Calculations on melt-quenched amorphous lanthanum hafnium titanium oxide (Hf/(La+Hf+Ti) = 0.28, Ti/(La+Hf+Ti) = 0.17) with r2SCAN with HSE06's shift (remark: a learned potential made the glass) yield a theoretical Tauc gap of 4.73 eV and a real part of the refractive index at 633 nm of 2.094.

With r2SCAN with HSE06's shift, we obtain for melt-quenched amorphous hafnium silicon tungsten oxide (Si/(Hf+Si+W) = 0.23, W/(Hf+Si+W) = 0.2) (remark: a learned potential made the glass) a theoretical Tauc gap of 4.35 eV and a real part of the refractive index at 633 nm of 1.875.